hexagonal indium mononitride, Sc_In by DD-RSH-CAM (remark: this method missed its lab check) => only thermodynamically stable charge state 0.00 e
luzonite Ga3AlAs4 (P-43m, #215), P_As, alloy with ordered site occupancies by r2SCAN with HSE06 band edges => only thermodynamically stable charge state 0.00 e
2H-molybdenum(IV) telluride (P6_3/mmc, #194), Pt_i by r2SCAN+rVV10 with HSE06 band edges (remark: a lower state may be missing; a further charge may be stable) => only thermodynamically stable charge state 0.00 e
InAlP2 (P-4m2, #115), Er_Al by DD-RSH-CAM => only thermodynamically stable charge state 0.00 e